[GGA-PBEsol] B20 cobalt monosilicide: direction-averaged CLTE (PBEsol, full QHA, T = 300 K) = 9.1 ppm/K, degree of cancellation of the positive part of the thermal expansion by negative-γ phonon modes at 300 K with the PBEsol functional = 0.00 % [lab value: linear thermal expansion coefficient 11.1 10⁻⁶/K (293 to 1073 K)]
[GGA-PBEsol] L10 CoPt (space group P4/mmm): direction-averaged CLTE (PBEsol, full QHA, T = 300 K) = 10.7 ppm/K, degree of cancellation of the positive part of the thermal expansion by negative-γ phonon modes at 300 K with the PBEsol functional = 0.00 % [lab value: CoPt (phase not stated): linear thermal expansion coefficient 9.3 10⁻⁶/K (273 to 373 K)]
[GGA-PBEsol] MnSn2 (manganese distannide) (space group I4/mcm): direction-averaged CLTE (PBEsol, full QHA, T = 300 K) = 19.5 ppm/K, degree of cancellation of the positive part of the thermal expansion by negative-γ phonon modes at 300 K with the PBEsol functional = 0.00 %
[GGA-PBEsol] ScCo2B2 (space group I4/mmm): direction-averaged CLTE (PBEsol, full QHA, T = 300 K) = 8.7 ppm/K, degree of cancellation of the positive part of the thermal expansion by negative-γ phonon modes at 300 K with the PBEsol functional = 0.00 %